Compound & System & Method & Remark & E_seg vs. interstitial solute in bulk Ru (E_seg < 0: segregation favored) [eV] \\
\hline
H at the (11-23)[1-100] symmetric tilt grain boundary of hcp Ru & most stable interstitial site, one solute atom per 0.83 nm² & r²SCAN & this method missed its lab check & -0.21 \\